Calculations on an isolated pair of neutral In and Au atoms (lowest electronic state found, relative to the separate atoms) with scalar-relativistic CCSD(T) (remark: not checked against measurements) yield an interaction energy (1.5 Å apart) of 36.15 eV, an interaction energy (1.6 Å apart) of 22.22 eV, an interaction energy (1.8 Å apart) of 7.113 eV, an interaction energy (2 Å apart) of 0.677 eV, an interaction energy (2.2 Å apart) of -1.945 eV and an interaction energy (2.4 Å apart) of -2.880 eV.
With scalar-relativistic ωB97M-V, we obtain for the isolated neutral Rh–Ta diatomic system (lowest electronic state found, relative to the separate atoms) (remark: not checked against measurements; lacks spin-orbit coupling, which matters here) an interaction energy (1.1 Å apart) of 131.7 eV, an interaction energy (1.2 Å apart) of 78.53 eV, an interaction energy (1.3 Å apart) of 45.67 eV, an interaction energy (1.4 Å apart) of 25.30 eV, an interaction energy (1.5 Å apart) of 12.81 eV and an interaction energy (1.6 Å apart) of 5.285 eV.
With scalar-relativistic Hartree-Fock, we obtain for an isolated pair of neutral S and Co atoms (lowest electronic state found, relative to the separate atoms) (remark: not checked against measurements) an interaction energy (0.5 Å apart) of 840.6 eV, an interaction energy (0.6 Å apart) of 487.5 eV, an interaction energy (0.7 Å apart) of 280.8 eV, an interaction energy (0.8 Å apart) of 160.1 eV, an interaction energy (0.9 Å apart) of 95.68 eV and an interaction energy (1 Å apart) of 60.26 eV.
Calculations on the isolated neutral Na–La diatomic system (lowest electronic state found, relative to the separate atoms) with scalar-relativistic MP2 (remark: not checked against measurements) yield an interaction energy (0.5 Å apart) of 1149.2 eV, an interaction energy (0.6 Å apart) of 677.6 eV, an interaction energy (0.7 Å apart) of 411.8 eV, an interaction energy (0.8 Å apart) of 252.0 eV, an interaction energy (0.9 Å apart) of 159.6 eV and an interaction energy (1 Å apart) of 106.1 eV.
Calculations on an isolated pair of neutral Rh and Au atoms (lowest electronic state found, relative to the separate atoms) with scalar-relativistic PBE0 (remark: not checked against measurements) yield an interaction energy (0.9 Å apart) of 435.8 eV, an interaction energy (1 Å apart) of 267.8 eV, an interaction energy (1.1 Å apart) of 168.7 eV, an interaction energy (1.2 Å apart) of 108.0 eV, an interaction energy (1.3 Å apart) of 69.36 eV and an interaction energy (1.4 Å apart) of 44.33 eV.
Calculations on the isolated neutral Ca–Sc diatomic system (lowest electronic state found, relative to the separate atoms) with scalar-relativistic MP2 (remark: not checked against measurements) yield an interaction energy (1.3 Å apart) of 28.40 eV, an interaction energy (1.4 Å apart) of 19.86 eV, an interaction energy (1.5 Å apart) of 14.06 eV, an interaction energy (1.6 Å apart) of 10.11 eV, an interaction energy (1.8 Å apart) of 5.370 eV and an interaction energy (2.4 Å apart) of 2.350 eV.
With scalar-relativistic Hartree-Fock, we obtain for the isolated neutral Cl–Cd diatomic system (lowest electronic state found, relative to the separate atoms) (remark: not checked against measurements) an interaction energy (0.25 Å apart) of 8647.9 eV, an interaction energy (0.3 Å apart) of 5776.3 eV, an interaction energy (0.35 Å apart) of 3974.0 eV, an interaction energy (0.4 Å apart) of 2778.7 eV, an interaction energy (0.5 Å apart) of 1486.3 eV and an interaction energy (0.6 Å apart) of 872.8 eV.
With scalar-relativistic r²SCAN, we obtain for the isolated neutral Ni–Ag diatomic system (lowest electronic state found, relative to the separate atoms) (remark: not checked against measurements) an interaction energy (2.2 Å apart) of -1.616 eV.
Calculations on the isolated neutral Cu–Rh diatomic system (lowest electronic state found, relative to the separate atoms) with scalar-relativistic PBE0 (remark: not checked against measurements) yield an interaction energy (2.2 Å apart) of -1.751 eV.
With scalar-relativistic LDA, we obtain for the isolated neutral P–Cl diatomic system (lowest electronic state found, relative to the separate atoms) (remark: not checked against measurements) an interaction energy (0.15 Å apart) of 9208.3 eV, an interaction energy (0.2 Å apart) of 5307.9 eV, an interaction energy (0.25 Å apart) of 3333.7 eV, an interaction energy (0.3 Å apart) of 2260.3 eV, an interaction energy (0.35 Å apart) of 1640.7 eV and an interaction energy (0.4 Å apart) of 1193.7 eV.
Calculations on an isolated pair of neutral B and Tc atoms (lowest electronic state found, relative to the separate atoms) with scalar-relativistic MP2 (remark: not checked against measurements) yield an interaction energy (0.9 Å apart) of 54.02 eV, an interaction energy (1 Å apart) of 30.85 eV, an interaction energy (1.1 Å apart) of 16.02 eV, an interaction energy (1.2 Å apart) of 7.144 eV, an interaction energy (1.3 Å apart) of 1.801 eV and an interaction energy (1.4 Å apart) of -1.373 eV.
Calculations on the isolated neutral Co–Cs diatomic system (lowest electronic state found, relative to the separate atoms) with scalar-relativistic r²SCAN (remark: not checked against measurements; r2SCAN's free Co atom has a configuration that isn't the lowest in CCSD(T)) yield an interaction energy (1 Å apart) of 151.2 eV, an interaction energy (1.1 Å apart) of 93.30 eV, an interaction energy (1.2 Å apart) of 58.38 eV, an interaction energy (1.3 Å apart) of 36.74 eV, an interaction energy (1.4 Å apart) of 23.06 eV and an interaction energy (1.5 Å apart) of 14.32 eV.